Simulation summary

- Pb2CGe (R3m): r2SCAN calculated band gap 0.00 eV